{"formula": "Cu1 Hf6 Te2", "case": "(10-10) surface slab, around 13 Å in thickness, indices relative to the ordered structure's axes, outermost Hf exchanged for Sn", "xc": "DFT-PBEsol", "mean NN distance [Å]": 2.737, "thickness between the outermost atoms [Å]": 11.44, "nearest-neighbor distance between a substituted site and the rest of the film [Å]": 2.748}
{"formula": "Ir1 P1 Te1(001) surface", "sg": "#198", "case": "d_slab = 12.0 Å", "xc": "DFT-HSE06", "mean NN distance [Å]": 2.393, "slab thickness d between the centres of the outermost atoms [Å]": 10.64, "shortest interatomic contact [Å]": 2.276}